Calculated properties

| Compound | Symmetry | Functional | Result |
|---|---|---|---|
| Co1 F9 Mg2 Tl3 | P-3m1, no. 164 | r²SCAN+U | Tl 6s electron count per atom (filled states) 1.9; centroid of the occupied Tl 6s PDOS (E_VBM = 0) -1.99 eV; Tl 6p electron count per atom (filled states) 0.5; centroid of the occupied Tl 6p PDOS (E_VBM = 0) -3.72 eV; Co 3d electron count per atom (filled states) 7.1; centroid of the occupied Co 3d PDOS (E_VBM = 0) -2.24 eV |
| As1 Bi1 Sc4 Te2 | P2/m, no. 10 | r2SCAN | CIELAB lightness L* 65; CIELAB a* 2; b* -2; CIE 1976 a,b chroma 3 |
| Au1 Cu6 Ge1 | P-6m2, no. 187 | r2SCAN | ε′(633 nm) -16; imaginary part of the dielectric function at 633 nm 13 |
| NaLiGa3 | Cmcm | HSE06 | calculated E_gap 0.00 eV |
| La1 O6 Te1 Ti1 | P-31c, no. 163 | r2SCAN | shortest Ti–O bond length 1.98 Å; shortest Te–O bond length 2.01 Å; shortest La–O bond length 2.46 Å |
| Am4 O11 Pa2 | C2, no. 5 | r2SCAN | density-of-states mass of conduction electrons 4.7 mₑ; effective density of states for electrons at T = 300 K 2.5e+20 cm⁻³; CB1–CB2 separation within the CBM spin channel 0.57 eV; separation between Ec↑ and Ec↓ 1.08 eV; mh 28 mₑ; m*_DOS,h 17 mₑ |
| Cu3 Ni4 Ti1 | I4/mmm, no. 139 | r2SCAN | elastic stiffness constant C11 252 GPa; elastic stiffness constant C12 152 GPa; elastic stiffness constant C13 172 GPa; elastic stiffness constant C33 230 GPa; elastic stiffness constant C44 106 GPa; elastic stiffness constant C66 107 GPa |
| Al2 C1 La6 O1 | Fm-3m, no. 225 | r2SCAN | principal EFG component Vzz at the La site -21.6 ×10²¹ V/m²; η of the EFG at La 0.00; La quadrupolar coupling constant CQ (absolute value) 107 MHz; La NQR frequency ν_NQR (highest line) 23.0 MHz; principal EFG component Vzz at the Al site 0.00 ×10²¹ V/m²; principal EFG component Vzz at the C site 0.00 ×10²¹ V/m² |
| La5AgBi3 | P63/mcm | r²SCAN+rVV10 | mean Bader basin volume V_Bader of La 26.3 Å³; mean Bader basin volume V_Bader of Ag 27.9 Å³; mean Bader basin volume V_Bader of Bi 41.5 Å³ |
| O4 P1 Sc1 | Cmcm, no. 63 | r²SCAN shifted to the HSE06 gap | refractive index in the long-wavelength limit 1.74; ε∞ 3.02; refractive index at 589 nm 1.76; static electronic birefringence 0.088; refractive-index anisotropy at 589 nm 0.095; Abbe number Vd 53 |
| Al1 F4 Na1 | Cmcm, no. 63 | r2SCAN | hole eff. mass (c direction) 1.4 mₑ; hole effective mass along the b axis 9.2 mₑ |
| Y2Zn3Sn3 | Pmmm | r2SCAN | density of states at the Fermi level with spin-orbit coupling 0.38 per eV per atom |
| Al2 Bi1 Sr5 | I4/mcm, no. 140 | r2SCAN | mean Bader basin volume V_Bader of Sr 25.6 Å³; mean Bader basin volume V_Bader of Al 49.8 Å³; mean Bader basin volume V_Bader of Bi 68.1 Å³ |
| Ba1 Cr2 Mg1 O8 | P-3m1, no. 164 | r2SCAN | distance to the convex hull 5 meV/atom; atomization energy per atom 5.21 eV per atom; volumetric mass density 3.52 g/cm^3 |
| Br6 Po1 Tl2 | P2_1/c, no. 14 | r²SCAN+rVV10 | distance to the convex hull 0.0 meV/atom; atomization energy per atom 2.55 eV per atom; volumetric mass density 6.03 g/cm^3; formation energy per atom including spin-orbit coupling -0.674 eV per atom |
| NbRh4Pt4 | I4/mmm | r2SCAN | elastic stiffness constant C11 472 GPa; elastic stiffness constant C12 141 GPa; elastic stiffness constant C13 212 GPa; elastic stiffness constant C33 402 GPa; elastic stiffness constant C44 164 GPa; elastic stiffness constant C66 101 GPa |